{"formula": "bare W(110)", "case": "reaction Hf(NMe2)4 → Hf(NMe2)3* + NMe2* (Hf(NMe2)4 = tetrakis(dimethylamido)hafnium) at a full inhibitor layer of 1-hexyne (bound by BuCCH → C6H9* + ½ H2; 5.4 per nm²), 1.48 nm² cell", "xc": "optB88-vdW//r2SCAN+rVV10", "remark": "not checked against measurements; from a constrained structure, not a true saddle", "apparent barrier (transition state vs. separated reactants) [eV]": 5.19, "Ea from the adsorbed state [eV]": 6.04, "ETS(inhibited) − ETS(uninhibited), each at its best site [eV]": 8.16}
{"formula": "amorphous SiO2 with 4.1 OH per nm²", "case": "reaction O-H* + Ru(tmm)(CO)3 → O-Ru(CO)3(tmm·H)* (Ru(tmm)(CO)3 = tricarbonyl(trimethylenemethane)ruthenium) at a full inhibitor layer of benzotriazole (bound by benzotriazole + OH* → C6H4N3* + H2O; 2.1 per nm²), 1.45 nm² cell", "xc": "rev-vdW-DF2//r2SCAN+rVV10", "remark": "not checked against measurements; one patch of a glass that a learned potential made; the slab has a lower form", "apparent barrier (transition state vs. separated reactants) [eV]": 0.82, "Ea from the adsorbed state [eV]": 1.53, "ETS(inhibited) − ETS(uninhibited), each at its best site [eV]": 0.59, "reaction energy before product desorption, relative to the separated reactants [eV]": -0.48}
{"formula": "a-HfO2 (6.7 OH/nm²)", "case": "reaction O-[C8H11O2Si]* + Hf(NMe2)4 → O-Hf(NMe2)3* + [C8H11O2Si]NMe2* (Hf(NMe2)4 = tetrakis(dimethylamido)hafnium) at a full inhibitor layer of trimethoxy(phenyl)silane (bound by SiPh(OMe)3 + H* → SiC8H11O2* + CH4O; 2.5 per nm²), less one molecule per cell,, 1.19 nm² surface unit cell", "xc": "optB88-vdW//r2SCAN+rVV10", "remark": "not checked against measurements; an unconfirmed saddle; one patch of a glass that a learned potential made; the reference layer relaxed to a lower form", "apparent barrier (transition state vs. separated reactants) [eV]": 0.23, "Ea from the adsorbed state [eV]": 1.48}
{"formula": "amorphous Al2O3 bearing 7.2 fluorine atoms per square nanometer", "case": "reaction MoO2Cl2 → MoO2Cl* + Cl* at a full inhibitor layer of aniline (bound by aniline → aniline*; 0.9 per nm²), 1.11 nm² surface unit cell", "xc": "rev-vdW-DF2//r2SCAN+rVV10", "remark": "not checked against measurements; from a constrained structure, not a true saddle; one patch of a glass that a learned potential made; the constraint may raise the top; the slab has a lower form", "apparent barrier (transition state vs. separated reactants) [eV]": -0.16, "Ea from the adsorbed state [eV]": 0.59}
{"formula": "bare Ru(0001)", "case": "reaction Hf(NMe2)4 → C8H23HfN4* + H* (by C-H scission; Hf(NMe2)4 = tetrakis(dimethylamido)hafnium) at a full inhibitor layer of chlorotrimethylsilane (bound by SiMe3Cl → SiC3H8Cl* + ½ H2; 1.9 per nm²), 1.57 nm² cell", "xc": "optB88-vdW//r2SCAN+rVV10", "remark": "not checked against measurements; an unconfirmed saddle; other bonds change too; the inhibitors move aside, over an unknown barrier", "apparent barrier (transition state vs. separated reactants) [eV]": -1.47, "ETS(inhibited) − ETS(uninhibited), each at its best site [eV]": 1.26}
{"formula": "amorphous Si3N4 with 4.3 NH2 and 4.3 NH per nm²", "case": "reaction [C5H7O2]* + Ru(dmbd)(CO)3 → [C5H7O2]Ru(dmbd)(CO)2* + CO (Ru(dmbd)(CO)3 = tricarbonyl(2,3-dimethylbutadiene)ruthenium) at a full inhibitor layer of acetylacetone (enol) (bound by Hacac + NH2* → C5H7O2* + NH3; 3.4 per nm²), less one molecule per cell,, 1.16 nm² cell", "xc": "HSE06-D3(BJ)//r2SCAN+rVV10", "remark": "not checked against measurements; an unconfirmed saddle; its edge-sharing tetrahedra may be unusually reactive; one patch of a glass that a learned potential made; the slab has a lower form", "apparent barrier (transition state vs. separated reactants) [eV]": 1.21, "Ea from the adsorbed state [eV]": 1.91}